Simulation summary

Q: What does DFT (r2SCAN) give for α-NaAlO2?
A: The quadrupole coupling size (Al) is 2.86 MHz, the highest NQR line (Al) is 0.858 MHz, the field gradient Vzz (O) is -1.49 ×10²¹ V/m², the field gradient's asymmetry (O) is 0.00, the quadrupole coupling size (O) is 0.920 MHz and the highest NQR line (O) is 0.276 MHz.

Task: estimate the DFT (r2SCAN) result for LaPd4CuSn2 (R-3m).
Answer: quadrupole coupling size (Cu) 0.365 MHz, highest NQR line (Cu) 0.182 MHz, field gradient Vzz (Sn) 5.65 ×10²¹ V/m² and field gradient's asymmetry (Sn) 0.00